Computed values

[r²SCAN] monoclinic PON (phosphorus oxynitride) (#5): ε_elec from r2SCAN = 3.93
[r²SCAN] orthorhombic Ca2SiO4 (dicalcium silicate) (#55): ε_elec from r2SCAN = 3.47
[r²SCAN] rhombohedral Ag6O7Se2 (#166): ε_elec from r2SCAN = 4.58
[r²SCAN] cubic Si3PH6 (#199): ε_elec from r2SCAN = 1.70
[r²SCAN] CaGeO3 perovskite (Pnma): ε_elec from r2SCAN = 4.08
[r²SCAN] Pb3CdZn2O6(OH)6 (P21/c): ε_elec from r2SCAN = 4.98
[r²SCAN] trigonal Bi2O3 (bismuth oxide) (#164): ε_elec from r2SCAN = 7.66
[r²SCAN] OsSbSe (P21/c): ε_elec from r2SCAN = 16.70
[r²SCAN] orthorhombic NaSbO3 (sodium antimonate) (#63): ε_elec from r2SCAN = 3.42
[r²SCAN] scheelite-type scandium vanadate (#88): ε_elec from r2SCAN = 5.53
[r²SCAN] ScAlB2O6 (C2/c): ε_elec from r2SCAN = 3.54
[r²SCAN] orthorhombic Ba2Sr3B3O9Cl (#62): ε_elec from r2SCAN = 3.04
[r²SCAN] rhombohedral InAuZn2O4 (#166): ε_elec from r2SCAN = 5.22
[r²SCAN] thortveitite (scandium disilicate): ε_elec from r2SCAN = 3.33
[r²SCAN] monoclinic V2O5 (vanadium pentoxide) (#12): ε_elec from r2SCAN = 4.75; vs lab value: V2O5 (Pmmn): electronic permittivity = 4
[r²SCAN] rhombohedral GaBiO3 (#148): ε_elec from r2SCAN = 4.21
[r²SCAN] monoclinic AlGaB2O6 (#15): ε_elec from r2SCAN = 3.31
[r²SCAN] monoclinic SnGeSeS (#11): ε_elec from r2SCAN = 12.81
[r²SCAN] SrZr(BO3)2 (R-3c): ε_elec from r2SCAN = 3.20
[r²SCAN] monoclinic BiNbO4 (bismuth niobate) (#9): ε_elec from r2SCAN = 4.40
[r²SCAN] orthorhombic BaTe2O7 (#63): ε_elec from r2SCAN = 3.99
[r²SCAN] monoclinic Rb12GaGe4NbS18 (#8): ε_elec from r2SCAN = 3.57
[r²SCAN] orthorhombic Zr2Lu2O7 (#38): ε_elec from r2SCAN = 4.54
[r²SCAN] orthorhombic SnCa2S4 (#43): ε_elec from r2SCAN = 6.85
[r²SCAN] cubic SrO (strontium oxide) (#220): ε_elec from r2SCAN = 3.33; vs lab value: SrO (Fm-3m): electronic permittivity = 3.31 (square of refractive index)
[r²SCAN] monoclinic MgGeO3 (magnesium metagermanate) (#11): ε_elec from r2SCAN = 2.94
[r²SCAN] BaMgGeTe4 (I-4): ε_elec from r2SCAN = 6.92
[r²SCAN] Mg2NbN3 (C2/c): ε_elec from r2SCAN = 6.04
[r²SCAN] tetragonal MgAl2O4 (magnesium aluminate) (#82): ε_elec from r2SCAN = 2.62; vs lab value: MgAl2O4 (Fd-3m): electronic permittivity = 3 (from n squared)
[r²SCAN] rhombohedral Y2O3 (yttrium oxide) (#167): ε_elec from r2SCAN = 3.86; vs lab value: Y2O3 (Ia-3): electronic permittivity = 3.7 (from n squared)
[r²SCAN] calcite-type AlBO3 (R-3c): ε_elec from r2SCAN = 3.04
[r²SCAN] cubic In8As7P (#216): ε_elec from r2SCAN = 12.81